crystal, space group, system, functional, remark, highest-frequency Γ mode without LO–TO splitting [cm⁻¹]
rhombohedral Cd4HgSe5, R3m, at 8 GPa, HSE, without LO-TO splitting, 229
CdAs2, I4122, -1.6% uniaxial strain along [001], GGA-PBEsol, without LO-TO splitting, 253
cubic BaLu2Se4, Fd-3m, -, GGA-PBEsol, without LO-TO splitting, 195
monoclinic RbKSe5, Cm, -, GGA-PBEsol, without LO-TO splitting, 242
tetragonal Al2CTe, P-4m2, -, PET-OMAD-S (machine-learned potential), without LO-TO splitting, 632
Mn3FeNi2, P4/mmm, -3% biaxial strain in the (110) plane, SevenNet-l3i5 (machine-learned potential), doubtful: it relaxed to a cell whose proportions differ from the given one's by over 8%; without LO-TO splitting, 275
BaPtF6, R-3m, -, AM05, without LO-TO splitting, 594
rhombohedral InGaY2N4, R3m, -, GGA-PBEsol, without LO-TO splitting, 644
tetragonal BaRhCoP2, I-4m2, on the lattice of BaRhCoAs2, PET-OMat-S (machine-learned potential), without LO-TO splitting, 350
Y4AsP2Se, P2/m, +0.75% biaxial strain in the (001) plane, PET-OMat-S (machine-learned potential), without LO-TO splitting, 291
orthorhombic ScTaO4, Cmmm, -, HISS, without LO-TO splitting, 859
In2Ga2AlP5, I-4m2, on the lattice of In2Ga2AlAs5, GGA-PBEsol, without LO-TO splitting, 383
Au5Ag, P-62m, -, GGA-PBEsol, without LO-TO splitting, 155
tetragonal SbSeO, I4/mmm, on the lattice of BiSeO, HSE, without LO-TO splitting, 371
orthorhombic InGaNBi, Pmn21, -, GGA-PBEsol, doubtful: it relaxed to a cell whose proportions differ from the given one's by over 8%; without LO-TO splitting, 513
tetragonal TiIrRhCd, I-4m2, on the lattice of TiIrRhIn, GGA-PBEsol, without LO-TO splitting, 224